Simulation summary

PBEsol on r2SCAN+rVV10 geometries predicts that a slab model of the tetragonal HfO2 (100) surface (P42/nmc, free-standing, 8 cation layers) (indexed with a = 3.6 Å, b = 3.6 Å, c = 5.2 Å, coverage of 3 HCl per 37 Å² on each surface) (remark: not checked against measurements; rough, as the bare film leaves this phase) has a ΔE per adsorbed HCl with respect to the clean film (negative when adsorption is favored) of -1.266 eV.

PBEsol on r2SCAN+rVV10 geometries gives a free-standing (011) slab of polar orthorhombic (Pca21) Hf0.5Zr0.5O2 with 8 cation layers (polar axis c, Hf and Zr in alternate planes, at -3% biaxial strain, with 1 × (OH⁻ added on the positive face and H⁺ added on the negative face) per 35 Å² cell) (remark: not checked against measurements; rough, as the bare film leaves this phase) a reaction energy relative to the bare film per pair of charges added to the surfaces, with uptake of H2O (negative if favorable) of -0.480 eV.

LDA on r2SCAN+rVV10 geometries gives a free-standing (001) slab of polar orthorhombic (Pca21) ZrO2 with 4 cation layers (polar axis [001], substitutions of 2 F for one O, 2 per side per 27 Å², surfaces named by the polarization before relaxation) (remark: not checked against measurements; the film left that phase as it relaxed, and what it became depends on the search; rough, as the bare film leaves this phase) an oxygen-to-fluorine substitution energy of the bare film per O replaced by 2 F (reactant HF, byproduct H2O, negative if favorable) of -2.716 eV.